Computed values

We ran r2SCAN on cobalt platinum nickel silicide (CoPtNiSi3) (space group R3m) and found that its E_f is -0.33 eV/atom.
When lanthanum mononitride (space group P63/mmc) is calculated with HSE06 (remark: doubtful: it includes the strain energy of another functional's geometry), the E_f is -1.16 eV/atom. Measurements on LaN (NaCl type, Fm-3m) find a formation enthalpy of -72 kcal/mol.
We ran RPA@r²SCAN on strontium indium phosphide (SrInP) (space group P3m1) and found that its E_f is -0.77 eV/atom.
We ran PBEsol on ordered Sn0.125Ge0.875 (space group P3m1) and found that its E_f is 0.04 eV/atom.